[PBEsol] FePt2 (space group P63/mmc): mean density of states in a window of roughly ±0.2 eV centred on E_F = 0.779 states/eV per atom, spin polarisation near the Fermi level = -57.16 %, maximum site-projected spin moment = 3.098 Bohr magnetons
[WC] barium hexafluoridorhodate(IV) (BaRhF6) (space group R-3m), substitutional oxygen on the fluorine site, with 16.7% oxygen: mean density of states in a window of roughly ±0.4 eV centred on E_F = 0.098 states/eV per atom, spin polarisation near the Fermi level = -23.16 %, total spin magnetic moment of the cell = 2 Bohr magnetons, maximum site-projected spin moment = 0.891 Bohr magnetons
[r²SCAN+D3(BJ)] CsTeSe3 (001) surface (space group P21/c), slab thickness = 19.6 Å: CBM depth below vacuum = 3.06 eV
[PBEsol] Mn2HfWO8 (space group Cmmm), substitutional sulfur on the oxygen site (next to 2 Mn and 1 W), substitution level 1/16 (remark: not the ground state): ΔE_sub = 3.30 eV
[optB88-vdW] Mn2Co2Ni2Au2N (space group Fmmm) (remark: doubtful: it includes the strain energy of another functional's geometry): formation energy referenced to the I4/mmm phases of Mn2Ni4Au2N and Mn2Co4Au2N = 8.638 meV/atom
[PBEsol+DMFT] Pd6NiAg (space group P4/mmm), neutral silver vacancy, 32-atom simulation cell: largest lasting magnetic moment of any d shell in the paramagnetic regime = 0.862 Bohr magnetons, largest unscreened (instantaneous) d-shell local moment = 1.047 Bohr magnetons
[r²SCAN+SOC] IrAu2Zn5 (100) surface (space group I4/mmm), slab thickness = 8.0 Å: calculated bandgap = 0.00 eV
[r²SCAN] L12 NbIr3, substitutional titanium on the iridium site, substitution level 1/24: a = 3.906 angstrom, mean dopant–neighbour distance over the 12 closest atoms = 2.776 angstrom, relative change in volume per atom = 0.494 %